DFT results

1. initially clean Si(100)-p(2×2) with buckled dimers after adsorption of 6.8 HF molecules per nm², removal of one surface atom as SiF3(g), A = 1.18 nm² per surface cell: rev-vdW-DF2//r2SCAN+rVV10 (remark: not checked against measurements; a rebuilt layer, which a real surface needn't reach; an upper bound) energy required for removal at the least strongly held site found, any ligands being taken from the surface 3.17 eV